Computed values

Crystal	Symmetry	Case	Method	Remark	Result
B₂IrPt₂	R3̄m	-	r²SCAN	-	density 16.61 g/cm³; cohesive energy 6.38 eV/atom; states at Fermi level 0.361 per eV per atom
Cs₂KPd₂ (0001) surface	R3̄	-	r²SCAN	may be polar	surface energy 0.17 J/m²
PbSnS2	Pmc21	-	HSE06	-	computed least direct gap 1.58 eV
Cu₃PO₄ (cuprous phosphate)	C2/c	interstitial H (Hᵢ)	the study of a defect (r2SCAN, against HSE06's band edges)	-	defect's formation energy in mid-gap, under the growth that favours it 1.16 eV
Si: the Si(001) surface with 1 Cl, 2 F and 1 H added, structure ef3617	-	-	PBEsol	-	energy from the start -2.77 eV
Bi₃LuO₆	R3̄	-	HSE06	-	computed least direct gap 3.58 eV
BiCl₁₄Ge₂Na	P3̄1c	-	vdW-DF-cx	-	magnetic moment 0.00 μB per atom
Hg3SiO5	P-1	-	r2SCAN+rVV10	-	formation energy -1.22 eV per atom
Ba₂Cu₂N₂Ni	Cmce	-	r²SCAN	-	magnetic moment 0.00 μB per atom
IrReSi₃	P4̄c2	-	r²SCAN	-	volume 14.4 Å³ per atom
HLi₃O₂	Ima2	-	rev-vdW-DF2	-	formation energy -1.76 eV per atom
Ni₂Sb₂Tb (100) surface	P4/nmm	-	r²SCAN	on (100), C next to Ni, H to Ni and Tb	energy of CH4's fragments side by side in r2SCAN 0.38 eV
Be-doped Ta Σ5(210) grain boundary	-	-	PBE	-	work of separation 4.20 J/m²; embrittling potency -0.855 eV per solute; segregation energy of the least bound solute -2.06 eV; boundary expansion 0.523 Å
Li₂ZnSiO₄ (lithium zinc orthosilicate)	Pc	gap: G0W0, wavelength: 589, thickness: 500	r2SCAN with independent particles and G0W0's gap, at long wavelengths	-	long-wave refractive index by independent particles 1.60; long-wave birefringence by independent particles 0.009
Cd(IO₃)₂ (cadmium(II) iodate)	C2/c	gap: HSE06, wavelength: 589, thickness: 500	an independent-particle absorption spectrum (r2SCAN+rVV10, shifted to HSE06's gap)	-	computed height of the onset of absorption above the band gap 0.46 eV; spread of the onset of absorption between polarisations 0.32 eV; absorption coefficient at 589 nm 0.00 per μm; limiting solar efficiency of a film 500 nm thick 0.0 %; refractive index at 589 nm 2.19; birefringence at 589 nm 0.240
Ge₂N₄Ti	P3̄m1	-	r²SCAN	-	electronic permittivity by r2SCAN 7.30